{"formula": "Co2ZrSc2", "sg": "C2/c", "xc": "r²SCAN", "mean Bader charge on scandium atoms [e]": 1.45, "mean Bader charge on zirconium atoms [e]": 0.70, "mean Bader charge on cobalt atoms [e]": -1.80}
{"formula": "FeNbP2", "sg": "Pnma", "xc": "r²SCAN", "mean Bader charge on niobium atoms [e]": 1.35, "mean Bader charge on iron atoms [e]": 0.41, "mean Bader charge on phosphorus atoms [e]": -0.88}
{"formula": "Zn10Pd2La", "sg": "Fmmm", "xc": "r²SCAN", "mean Bader charge on lanthanum atoms [e]": 1.45, "mean Bader charge on palladium atoms [e]": -0.67, "mean Bader charge on zinc atoms [e]": -0.01}
{"formula": "Pt5HfAs", "sg": "P4/mmm", "xc": "r²SCAN", "mean Bader charge on hafnium atoms [e]": 2.05, "mean Bader charge on platinum atoms [e]": -0.48, "mean Bader charge on arsenic atoms [e]": 0.34}
{"formula": "SrO2H2", "sg": "Pnma", "xc": "r²SCAN", "mean Bader charge on strontium atoms [e]": 1.65, "mean Bader charge on oxygen atoms [e]": -1.37, "mean Bader charge on hydrogen atoms [e]": 0.54}
{"formula": "Co4YSi2", "sg": "P42/mnm", "xc": "r²SCAN", "mean Bader charge on yttrium atoms [e]": 1.65, "mean Bader charge on cobalt atoms [e]": -0.21, "mean Bader charge on silicon atoms [e]": -0.41}
{"formula": "C4H8MnN2O6", "sg": "C2/c", "xc": "r²SCAN+U+rVV10", "mean Bader charge on nitrogen atoms [e]": -1.36, "mean Bader charge on hydrogen atoms [e]": 0.30, "mean Bader charge on manganese atoms [e]": 1.61, "mean Bader charge on carbon atoms [e]": 1.63, "mean Bader charge on oxygen atoms [e]": -1.30}
{"formula": "Rb4U3PuO12", "sg": "C2/m", "xc": "r²SCAN+U", "mean Bader charge on rubidium atoms [e]": 0.84, "mean Bader charge on uranium atoms [e]": 2.89, "mean Bader charge on plutonium atoms [e]": 2.49, "mean Bader charge on oxygen atoms [e]": -1.21}
{"formula": "Pt14RhMn", "sg": "Amm2", "xc": "r²SCAN", "mean Bader charge on manganese atoms [e]": 1.10, "mean Bader charge on rhodium atoms [e]": 0.15, "mean Bader charge on platinum atoms [e]": -0.09}
{"formula": "La5AlSe4", "sg": "I4/m", "xc": "r²SCAN+rVV10", "mean Bader charge on lanthanum atoms [e]": 1.49, "mean Bader charge on aluminum atoms [e]": -1.57, "mean Bader charge on selenium atoms [e]": -1.47}
{"formula": "Sn2AsSe", "sg": "R-3m", "xc": "r²SCAN+rVV10", "mean Bader charge on tin atoms [e]": 0.83, "mean Bader charge on arsenic atoms [e]": -0.83, "mean Bader charge on selenium atoms [e]": -0.83}
{"formula": "HgAcCsTe3", "sg": "Cmcm", "xc": "r²SCAN+rVV10", "mean Bader charge on cesium atoms [e]": 0.79, "mean Bader charge on mercury atoms [e]": 0.03, "mean Bader charge on actinium atoms [e]": 1.92, "mean Bader charge on tellurium atoms [e]": -0.91}
{"formula": "PdBaAs", "sg": "P63/mmc", "xc": "r²SCAN+rVV10", "mean Bader charge on barium atoms [e]": 1.31, "mean Bader charge on palladium atoms [e]": -0.51, "mean Bader charge on arsenic atoms [e]": -0.80}
{"formula": "IrPaBa2O6", "sg": "Fm-3m", "xc": "r²SCAN", "mean Bader charge on barium atoms [e]": 1.59, "mean Bader charge on protactinium atoms [e]": 2.79, "mean Bader charge on iridium atoms [e]": 1.50, "mean Bader charge on oxygen atoms [e]": -1.24}
{"formula": "KInTe2O6", "sg": "Pnma", "xc": "r²SCAN", "mean Bader charge on potassium atoms [e]": 0.87, "mean Bader charge on indium atoms [e]": 2.06, "mean Bader charge on tellurium atoms [e]": 2.29, "mean Bader charge on oxygen atoms [e]": -1.25}
{"formula": "Ca2MgZn4Al3", "sg": "P-4m2", "xc": "r²SCAN", "mean Bader charge on calcium atoms [e]": 1.38, "mean Bader charge on magnesium atoms [e]": 1.44, "mean Bader charge on zinc atoms [e]": -1.35, "mean Bader charge on aluminum atoms [e]": 0.41}
{"formula": "C4H5FO2", "sg": "P21/c", "xc": "r²SCAN+rVV10", "mean Bader charge on carbon atoms [e]": 0.54, "mean Bader charge on hydrogen atoms [e]": 0.19, "mean Bader charge on oxygen atoms [e]": -1.22, "mean Bader charge on fluorine atoms [e]": -0.68}
{"formula": "NiTa2Te7", "sg": "C2/m", "xc": "r²SCAN+rVV10", "mean Bader charge on nickel atoms [e]": -0.01, "mean Bader charge on tantalum atoms [e]": 1.38, "mean Bader charge on tellurium atoms [e]": -0.39}
{"formula": "Rh4IrZn5", "sg": "P4/mmm", "xc": "r²SCAN", "mean Bader charge on rhodium atoms [e]": -0.46, "mean Bader charge on iridium atoms [e]": -0.65, "mean Bader charge on zinc atoms [e]": 0.50}
{"formula": "Lu2Co(SO4)2(TeO3)2", "sg": "P-1", "xc": "r²SCAN+U", "mean Bader charge on lutetium atoms [e]": 2.32, "mean Bader charge on cobalt atoms [e]": 1.45, "mean Bader charge on tellurium atoms [e]": 2.41, "mean Bader charge on sulfur atoms [e]": 4.11, "mean Bader charge on oxygen atoms [e]": -1.37}
{"formula": "RuFeCa2B2", "sg": "P-4m2", "xc": "r²SCAN+rVV10", "mean Bader charge on calcium atoms [e]": 1.18, "mean Bader charge on iron atoms [e]": 0.28, "mean Bader charge on ruthenium atoms [e]": -0.51, "mean Bader charge on boron atoms [e]": -0.87}
{"formula": "Ce3Rb2S6", "sg": "C2/m", "xc": "r²SCAN+rVV10", "mean Bader charge on rubidium atoms [e]": 0.82, "mean Bader charge on cerium atoms [e]": 1.94, "mean Bader charge on sulfur atoms [e]": -1.25}
{"formula": "Ag2Cu5", "sg": "I4/mmm", "xc": "r²SCAN", "mean Bader charge on copper atoms [e]": 0.02, "mean Bader charge on silver atoms [e]": -0.05}
{"formula": "Ta2TiSr3O9", "sg": "C2/m", "xc": "r²SCAN+U", "mean Bader charge on strontium atoms [e]": 1.63, "mean Bader charge on titanium atoms [e]": 2.01, "mean Bader charge on tantalum atoms [e]": 2.82, "mean Bader charge on oxygen atoms [e]": -1.39}
{"formula": "VPbKBr6", "sg": "P-31c", "xc": "r²SCAN+U+rVV10", "mean Bader charge on potassium atoms [e]": 0.85, "mean Bader charge on lead atoms [e]": 1.22, "mean Bader charge on vanadium atoms [e]": 1.65, "mean Bader charge on bromine atoms [e]": -0.62}
{"formula": "Os2BaSi2", "sg": "Fddd", "xc": "r²SCAN", "mean Bader charge on barium atoms [e]": 1.33, "mean Bader charge on osmium atoms [e]": -1.66, "mean Bader charge on silicon atoms [e]": 1.00}
{"formula": "V2O3F", "sg": "Amm2", "xc": "r²SCAN+U", "mean Bader charge on vanadium atoms [e]": 2.12, "mean Bader charge on oxygen atoms [e]": -1.15, "mean Bader charge on fluorine atoms [e]": -0.78}
{"formula": "Hf4PtAg", "sg": "P4/mmm", "xc": "r²SCAN", "mean Bader charge on platinum atoms [e]": -1.84, "mean Bader charge on silver atoms [e]": -1.18}
{"formula": "CuCo2Fe3(PO4)6", "sg": "P1", "xc": "r²SCAN+U", "mean Bader charge on copper atoms [e]": 1.59, "mean Bader charge on cobalt atoms [e]": 1.76, "mean Bader charge on iron atoms [e]": 2.06, "mean Bader charge on phosphorus atoms [e]": 3.90, "mean Bader charge on oxygen atoms [e]": -1.44}
{"formula": "Ta3CoN", "sg": "P-1", "xc": "r²SCAN", "mean Bader charge on tantalum atoms [e]": 1.11, "mean Bader charge on cobalt atoms [e]": -1.47, "mean Bader charge on nitrogen atoms [e]": -1.87}
{"formula": "PtCaP2O7", "sg": "Imma", "xc": "r²SCAN", "mean Bader charge on calcium atoms [e]": 1.71, "mean Bader charge on platinum atoms [e]": 0.93, "mean Bader charge on phosphorus atoms [e]": 3.87, "mean Bader charge on oxygen atoms [e]": -1.48}
{"formula": "Cu5Ni5La2", "sg": "Pmmm", "xc": "r²SCAN", "mean Bader charge on lanthanum atoms [e]": 1.43, "mean Bader charge on nickel atoms [e]": -0.33, "mean Bader charge on copper atoms [e]": -0.24}